1. Al2SbAs [P-4m2], Zn on Al's site, an ordered alloy: DD-RSH-CAM (remark: this charge state isn't settled) distance from the Zn atom to its nearest neighbour, As (charge +1) 2.46 Å, displacement of the Zn atom from the lattice site (charge +1) 0.20 Å